Calculated properties

formula & symmetry & theory & ΔEf [eV/atom] \\
\hline
Zr₂Hf₂C₃N & R3̄m & PET-OMat-S (machine-learned potential) & -1.2 \\
ordered AlP₀.₂As₀.₈ & Imm2 & PBEsol & -0.5 \\
ZrSnGeSi3N8 & R3m & PET-MAD-S 1.6 (machine-learned potential) & -0.7 \\
ordered NbWS₂.₅Te₀.₅Se & Pm & PBE+D3(BJ) & -0.9 \\